Calculated properties

ωB97X-D3(BJ) predicts that gaseous RuH(N(SiH3)2)(dmbd)(CO)2 (dmbd: 2,3-dimethylbutadiene) has a permanent electric dipole moment (μ) of 3.31 D.

PBE0-D3(BJ) predicts that gaseous Y(hfac)3 (hfac: hexafluoroacetylacetonato) has a molecular dipole of 0.00 D, an E_HOMO of -8.32 eV, a calculated ε_LUMO − ε_HOMO of 4.93 eV, a ZPVE of 527.9 kJ/mol, a standard molar entropy S°_m(298 K) of 978 J/(mol K) and an ω of the strongest IR band (harmonic) of 1701 cm^-1.

ωB97X-D3(BJ) predicts that gaseous Pt(SiH3)(acac) (acac: acetylacetonate) (remark: a species has a lower, rearranged form) has a permanent electric dipole moment (μ) of 2.19 D.

scalar-relativistic r2SCAN gives a pair of neutral Ne and V atoms in vacuum (lowest state found, a positive value means V is the positive end of the dipole) a dipole at 0.125 Å internuclear separation of -0.61 D, a dipole at 0.15 Å internuclear separation of -0.17 D, a dipole at 0.2 Å internuclear separation of -3.18 D, a dipole at 0.25 Å internuclear separation of 3.17 D, a dipole at 0.3 Å internuclear separation of 3.49 D and a dipole at 0.35 Å internuclear separation of 3.51 D.

PBE0-D3(BJ) gives gaseous La(vinyl)3 a molecular dipole of 2.37 D, an E_HOMO of -6.38 eV, a calculated ε_LUMO − ε_HOMO of 5.00 eV, a ZPVE of 312.8 kJ/mol, a standard molar entropy S°_m(298 K) of 447 J/(mol K) and an ω of the strongest IR band (harmonic) of 2843 cm^-1.

scalar-relativistic r2SCAN predicts that an isolated pair of neutral Si and Pd atoms (lowest electronic state found, positive if the Pd end is positive) has a dipole at 1.8 Å internuclear separation of -0.05 D and a dipole at 2 Å internuclear separation of 0.04 D.

ωB97X-D3(BJ) gives gaseous MoO(OSiH3)(OH)Br2 a permanent electric dipole moment (μ) of 1.97 D.

PBE0-D3(BJ) gives gaseous Al(N(CH3)2)3 a μD of 0.00 D, an E_HOMO of -5.91 eV, a calculated HOMO–LUMO separation of 5.60 eV, a zero-point vibrational energy of 649.1 kJ/mol and a S° at 298 K of 486 J/(mol K).